rutile O2Sn (No. 136), vanadium dopant on a Sn site, defect charge +1, conc. 1E20 cm-3, w/o free-carrier scattering, directional avg. / HSE06 (partly with r2SCAN force constants) + T-matrix and Boltzmann transport (remark: the same calculation in r2SCAN missed its lab check on dopants that give free carriers; the change in the bonds probably reaches beyond the atoms calculated; rough, as an atom is too loosely held to be harmonic) / lattice thermal conductivity κL at 300 K in the mass-only approximation for defect scattering 42.9 W/m-K